DFT results

CaK2F4 (space group I4/mmm)
functional: TDDFT on the F centre (PBE0, in an embedded cluster)
TDDFT mean energy of the F-centre absorption band: 2.95 eV
F-centre excitation energy (lowest band component, TD-DFT): 2.75 eV
F-center band splitting (TDDFT): 0.61 eV

ordered Li2Te0.5Se0.25S0.25 (space group I4/mmm)
functional: TDDFT on the F centre (PBE0, in an embedded cluster)
TDDFT mean energy of the F-centre absorption band: 2.51 eV
F-centre excitation energy (lowest band component, TD-DFT): 2.03 eV
F-center band splitting (TDDFT): 0.72 eV

NaRbO (space group P4/nmm)
functional: TDDFT on the F centre (PBE0, in an embedded cluster)
TDDFT mean energy of the F-centre absorption band: 3.33 eV
F-centre excitation energy (lowest band component, TD-DFT): 3.25 eV
F-center band splitting (TDDFT): 0.11 eV

BaClF (space group Pnma)
functional: TDDFT on the F centre (PBE0, in an embedded cluster)
TDDFT mean energy of the F-centre absorption band: 2.87 eV
F-centre excitation energy (lowest band component, TD-DFT): 2.75 eV
F-center band splitting (TDDFT): 0.34 eV

Ca4Al6O13 (space group I-43m)
functional: TDDFT on the F centre (PBE0, in an embedded cluster)
TDDFT mean energy of the F-centre absorption band: 3.18 eV
F-centre excitation energy (lowest band component, TD-DFT): 3.18 eV
F-center band splitting (TDDFT): 0.00 eV

Na2Mg2OS2 (space group I4/mmm)
functional: TDDFT on the F centre (PBE0, in an embedded cluster)
TDDFT mean energy of the F-centre absorption band: 3.24 eV
F-centre excitation energy (lowest band component, TD-DFT): 3.18 eV
F-center band splitting (TDDFT): 0.09 eV

CsCl-type RbI (space group Pm-3m)
functional: TDDFT on the F centre (PBE0, in an embedded cluster)
TDDFT mean energy of the F-centre absorption band: 1.97 eV
F-centre excitation energy (lowest band component, TD-DFT): 1.97 eV
F-center band splitting (TDDFT): 0.00 eV

ordered Li2Te0.75S0.25 (space group I4/mmm)
functional: TDDFT on the F centre (PBE0, in an embedded cluster)
TDDFT mean energy of the F-centre absorption band: 2.32 eV
F-centre excitation energy (lowest band component, TD-DFT): 2.10 eV
F-center band splitting (TDDFT): 0.65 eV

Mg2K3F7 (space group I4/mmm)
functional: TDDFT on the F centre (PBE0, in an embedded cluster)
TDDFT mean energy of the F-centre absorption band: 3.79 eV
F-centre excitation energy (lowest band component, TD-DFT): 3.64 eV
F-center band splitting (TDDFT): 0.46 eV

cubic perovskite CsCaF3 (space group Pm-3m)
functional: TDDFT on the F centre (PBE0, in an embedded cluster)
TDDFT mean energy of the F-centre absorption band: 3.49 eV
F-centre excitation energy (lowest band component, TD-DFT): 3.16 eV
F-center band splitting (TDDFT): 1.01 eV

NaLiS (space group P4/nmm)
functional: TDDFT on the F centre (PBE0, in an embedded cluster)
TDDFT mean energy of the F-centre absorption band: 2.92 eV
F-centre excitation energy (lowest band component, TD-DFT): 2.69 eV
F-center band splitting (TDDFT): 0.36 eV

wurtzite BeO (space group P63mc)
functional: TDDFT on the F centre (PBE0, in an embedded cluster)
TDDFT mean energy of the F-centre absorption band: 5.89 eV
F-centre excitation energy (lowest band component, TD-DFT): 5.72 eV
F-center band splitting (TDDFT): 0.26 eV

MgCl2 (space group P42/mnm)
functional: TDDFT on the F centre (PBE0, in an embedded cluster)
TDDFT mean energy of the F-centre absorption band: 3.63 eV
F-centre excitation energy (lowest band component, TD-DFT): 3.14 eV
F-center band splitting (TDDFT): 1.27 eV

MgCsF3 (space group Pm-3m)
functional: TDDFT on the F centre (PBE0, in an embedded cluster)
TDDFT mean energy of the F-centre absorption band: 4.30 eV
F-centre excitation energy (lowest band component, TD-DFT): 3.39 eV
F-center band splitting (TDDFT): 1.37 eV

B2 CsI
functional: TDDFT on the F centre (PBE0, in an embedded cluster)
TDDFT mean energy of the F-centre absorption band: 1.98 eV
F-centre excitation energy (lowest band component, TD-DFT): 1.98 eV
F-center band splitting (TDDFT): 0.00 eV